Computed values

With r2SCAN+rVV10, we obtain for atomic O adsorbed on TiN(111), with a full layer of NH in the places of the next N (1.08 adsorbates per nm²) (remark: an idealized termination; a bond of the surface opens) a shortest bond from adsorbate O to surface Ti of 1.64 Å.